Calculated properties

According to r2SCAN with hybrid band edges, a-P$_2$Zr$_2$O$_9$ on a Si substrate (remark: a learned potential made the glass; this method failed its lab check) has a CBO (P$_2$Zr$_2$O$_9$ relative to Si) of 2.319 eV and a VBO (Si relative to P$_2$Zr$_2$O$_9$) of 4.177 eV.
According to r2SCAN with HSE06 band edges, the interface between Nb$_3$Pt and H-terminated diamond(001) (remark: this method failed its lab check) has an n-type SBH of 4.65 eV and a p-type SBH of 0.65 eV.
At the r2SCAN+rVV10 with HSE06 band edges level, MgTiO$_3$(01$\bar{1}$2) [R$\bar{3}$] contacted by PrHg(110) [Pm$\bar{3}$m] (remark: this method failed a lab check: a barrier's change between two metals on one substrate; 4f levels left out) shows an n-type SBH of 0.64 eV and a p-type SBH of 4.63 eV.
According to r2SCAN with hybrid band edges, a-In$_{0.7}$B$_{0.3}$O$_{1.09}$N$_{0.27}$ on a 4H-SiC substrate (remark: a learned potential made the glass; this method failed a lab check: barrier for electrons) has a CBO (In$_{0.7}$B$_{0.3}$O$_{1.09}$N$_{0.27}$ relative to 4H-SiC) of -1.648 eV.